Simulation summary

a V_O in a stack of (010) m-HfO₂ between Pt(111) electrodes (in m-HfO₂, 9.7 Å from the outermost atomic plane of the electrode at interface 1, coordinated by 3 Hf, 9.4×10¹³ cm⁻²) was studied in r2SCAN (remark: one site in one model; includes a wider rearrangement of the stack; a lone defect's would differ; not checked against measurements), where its formation energy with the electron reservoir at the electrode Fermi level and O₂ molecules as the atomic reservoir equals 5.74 eV, its O scavenging energy, site to electrode interstitial (negative if favorable) equals 6.83 eV and its energy change on moving this site's O atom to the closer interface (negative if energetically favorable) equals 3.21 eV.
substitutional F at the O site in amorphous Al₂O₃ between two Ru(0001) electrodes (2.4 Å from the outermost electrode layer at interface 1, site with 2 Al + 1 Ru nearest neighbours, areal density 10.5×10¹³ cm⁻²) was studied in LAK (remark: one site in one model; not checked against measurements), where its formation energy at the metal gate Fermi level, chemical potentials from F₂ and O₂ molecules equals 0.07 eV.
O interstitial in a metal–insulator–metal stack of amorphous ZrO₂ with Pt(111) electrodes (3.7 Å deep in the electrode from interface 1, areal density 9.9×10¹³ cm⁻²) was studied in LAK (remark: one site in one model; run without spin; not checked against measurements), where its formation energy with the electron reservoir at the electrode Fermi level and O₂ molecules as the atomic reservoir equals 0.89 eV.
an oxygen vacancy in an O-rich Mo(110)/a-SiO₂/Mo(110) stack (1.8 additional O per nm²) (1.7 Å from the outermost electrode layer at interface 1, site with 2 Mo + 1 Si nearest neighbours, areal density 8.9×10¹³ cm⁻²) was studied in r2SCAN (remark: one site in one model; only metastable here; includes a wider rearrangement of the stack; not checked against measurements), where its formation energy with the electron reservoir at the electrode Fermi level and O₂ molecules as the atomic reservoir equals 4.49 eV, its O scavenging energy, site to electrode interstitial (negative if favorable) equals 3.52 eV and its energy change on moving this site's O atom to the closer interface (negative if energetically favorable) equals 0.36 eV.
an N vacancy in a TiN(111)/amorphous HfO₂/TiN(111) stack with 5.2 more O per nm² (depth in electrode 3.6 Å (from interface 1), coordination 6 Ti, sheet density 8.6×10¹³ cm⁻²) was studied in HSE06 (remark: one site in one model; run without spin; not checked against measurements), where its formation energy with the electron reservoir at the electrode Fermi level and N₂ molecules as the atomic reservoir equals 2.68 eV.
interstitial O in a stack of monoclinic HfO2(010) between W(110) electrodes with 5.6 more O per nm² (N = 9.4×10¹³ cm⁻², 1.3 Å from the electrode's outermost plane at interface 2) was studied in r2SCAN (remark: one site in one model; not checked against measurements), where its formation energy with the electron reservoir at the electrode Fermi level and O₂ molecules as the atomic reservoir equals -3.87 eV.
N on O's site in a stack of amorphous Al2O3 between TaN(001) electrodes (2.1 Å from the electrode's outer plane at interface 1, at a site bonded to 2 Al + 1 Ta, 8.0×10¹³ per cm²) was studied in r2SCAN (remark: one site in one model; not checked against measurements), where its formation energy at the metal gate Fermi level, chemical potentials from N₂ and O₂ molecules equals 2.69 eV.
Within LAK, interstitial B in a stack of amorphous SiO2 between Ru(0001) electrodes with 1.1 more O per nm² (1.4 Å from the electrode's outer plane at interface 1, 10.5×10¹³ per cm²) (remark: one site in one model; not checked against measurements) is found to have a formation energy at the electrode's Fermi level (against α-rhombohedral B) of -1.09 eV.
Within PBEsol, substitutional N at the O site in amorphous Al₂O₃ between two W(110) electrodes (1.4 Å from the outermost electrode layer at interface 1, site with 1 Al + 3 W nearest neighbours, areal density 8.8×10¹³ cm⁻²) (remark: one site in one model; not checked against measurements) is found to have a formation energy at the metal gate Fermi level, chemical potentials from N₂ and O₂ molecules of 1.94 eV.
interstitial H in a stack of amorphous HfO2 between TaN(001) electrodes with 4.8 more O per nm² (9.6 Å from the electrode's outer plane at interface 1, in the amorphous HfO2, 8.0×10¹³ per cm²) was studied in HSE06 (remark: one site in one model; includes a wider rearrangement of the stack; only one void was searched; not checked against measurements), where its formation energy with the electron reservoir at the electrode Fermi level and H₂ molecules as the atomic reservoir equals -0.10 eV.
the N site occupied by O in a stack of amorphous Al₂O₃ between two TiN(001) contacts (site in the electrode's interface layer (interface 1), CN(Al) = 1, CN(Ti) = 5, 8.6×10¹³ cm⁻²) was studied in PBEsol (remark: one site in one model; includes a wider rearrangement of the stack; not checked against measurements), where its formation energy at the metal gate Fermi level, chemical potentials from O₂ and N₂ molecules equals -1.72 eV.
an O vacancy in a stack of amorphous Al2O3 between Mo(110) electrodes with 6.2 more O per nm² (3.7 Å from the electrode's outer plane at interface 1, in the amorphous Al2O3, at a site bonded to 3 Al, 8.9×10¹³ per cm²) was studied in HSE06 (remark: one site in one model; includes a wider rearrangement of the stack; not checked against measurements), where its formation energy with the electron reservoir at the electrode Fermi level and O₂ molecules as the atomic reservoir equals 6.80 eV, its O scavenging energy, site to electrode interstitial (negative if favorable) equals 6.11 eV and its energy change on moving this site's O atom to the closer interface (negative if energetically favorable) equals 2.33 eV.
Within LAK, N_O in the TiN(001)/m-ZrO₂(010)/TiN(001) stack with 5.5 excess O per nm² (0.7 Å from the outermost electrode layer at interface 1, site with 1 Ti + 2 Zr nearest neighbours, areal density 9.2×10¹³ cm⁻²) (remark: one site in one model; the defect moves or rebonds away from this site; includes another atom's leaving its site; includes a wider rearrangement of the stack; not checked against measurements) is found to have a formation energy at the metal gate Fermi level, chemical potentials from N₂ and O₂ molecules of 3.61 eV.
interstitial F in a stack of amorphous SiO2 between W(110) electrodes with 1.8 more O per nm² (1.6 Å from the electrode's outer plane at interface 1, 8.8×10¹³ per cm²) was studied in LAK (remark: one site in one model; not checked against measurements), where its formation energy with the electron reservoir at the electrode Fermi level and F₂ molecules as the atomic reservoir equals -4.05 eV.
interstitial B in a stack of monoclinic HfO2(001) between Ti3AlC(001) electrodes (in the electrode's outer plane at interface 1, 7.5×10¹³ per cm²) was studied in LAK (remark: one site in one model; not checked against measurements), where its formation energy at the electrode's Fermi level (against α-rhombohedral B) equals -0.83 eV.
Within LAK, an O vacancy in a TiN(111)/orthorhombic Hf₀.₅Zr₀.₅O₂/TiN(111) stack with 5.6 extra O atoms per nm² (in o-Hf₀.₅Zr₀.₅O₂, 8.8 Å from the electrode surface plane at interface 2, 1 Hf + 2 Zr site coordination, areal density 6.3×10¹³ cm⁻²) (remark: one site in one model; not checked against measurements) is found to have a formation energy with the electron reservoir at the electrode Fermi level and O₂ molecules as the atomic reservoir of 6.54 eV, an O scavenging energy, site to electrode interstitial (negative if favorable) of 8.01 eV, a reaction energy for O scavenging from this site by an existing N vacancy in the electrode (negative = exothermic) of 1.70 eV and an energy change on moving this site's O atom to the closer interface (negative if energetically favorable) of 2.81 eV.